Calculated properties

We ran N12 on ordered W0.4Mo0.6S2 [Cm] (remark: doubtful: it includes the strain energy of another functional's geometry) and found that its formation energy from the elements is -0.86 eV/atom. When La5AgIn4 [P4/mmm] is calculated with DFT-PBEsol, the volume is 28.7 A^3/atom. We ran MS0 on neutral Mn on the Sc site in spinel Sc2MnS4 (supercell of 28 atoms) (remark: not the ground state) and found that its total spin moment per cell is 24 μB and its highest spin magnetic moment among all atomic sites is 4.414 μB. When a (11-20)-oriented surface of InB3N4 [P3m1] (5.5 Å thick) is calculated with DFT-PBEsol (remark: doubtful: the cells may differ in a second way, such as a distortion that only some of them made, so their differences needn't come from the stated change), the theoretical VBM–CBM gap is 0.90 eV.